First-principles data

With r2SCAN, we obtain for Sc3AuIn2 (space group P4/mmm) an a-axis length of 3.349 Å, a unit-cell edge length c of 11.46 Å, a density of 7.253 g/cm³, a mean nearest-neighbour distance of 3.011 Å and an average bond length from Au to its 8 closest atoms of 2.914 Å.

With r2SCAN+D3(BJ), we obtain for Hf2SnSSe5 (space group P3m1) an a-axis length of 3.753 Å, a unit-cell edge length c of 18.54 Å, a density of 6.625 g/cm³ and a mean nearest-neighbour distance of 2.652 Å.

With r2SCAN, we obtain for KAuC2 (space group P42/mmc) (-2.4% biaxial strain in the (001) plane) an a-axis length of 5.027 Å, a unit-cell edge length c of 7.570 Å, a density of 4.515 g/cm³, a mean nearest-neighbour distance of 1.889 Å, a shortest bond length from C to its first coordination sphere of 1.225 Å and a maximum first-shell bond length around carbon of 1.225 Å.

Calculations on CaGa2Sb2O7 (space group R32) with r2SCAN yield an a-axis length of 5.334 Å, a unit-cell edge length c of 23.17 Å, a density of 4.670 g/cm³ and a mean nearest-neighbour distance of 1.907 Å.

With HSE06, we obtain for Be2SnGeP4 (space group I-4) (-0.5% biaxial strain in the (001) plane) an a-axis length of 5.258 Å, a unit-cell edge length c of 10.66 Å, a density of 3.756 g/cm³, a mean nearest-neighbour distance of 2.230 Å, a shortest bond length from Be to its first coordination sphere of 2.165 Å and a maximum first-shell bond length around beryllium of 2.191 Å.

With HSE06, we obtain for Zn2HgO3 (space group C2/m) an a-axis length of 3.152 Å, a unit-cell edge length c of 25.41 Å, a density of 8.646 g/cm³, a mean nearest-neighbour distance of 2.050 Å and an average bond length from Zn to its 6 closest atoms of 2.144 Å.

With r2SCAN, we obtain for tin carbide (space group P42/mnm) (+1% uniaxial strain along [001]) an a-axis length of 6.133 Å, a unit-cell edge length c of 3.601 Å, a density of 6.409 g/cm³, a mean nearest-neighbour distance of 2.165 Å, a shortest bond length from C to its first coordination sphere of 2.165 Å and a maximum first-shell bond length around carbon of 2.217 Å.

Calculations on CdAlSbSe (space group R3m) with r2SCAN yield an a-axis length of 4.353 Å, a unit-cell edge length c of 21.25 Å, a density of 4.860 g/cm³, a mean nearest-neighbour distance of 2.555 Å, a shortest bond length from Se to its first coordination sphere of 2.426 Å and a maximum first-shell bond length around selenium of 2.709 Å.